Calculated properties

intermetallic Mg4Rh2PtAu (No. 166), neutral missing Rh atom, 32-atom cell; DFT (PBEsol); density of electronic states g(E) within roughly 0.4 eV on either side of the Fermi level: 0.314 states/eV per atom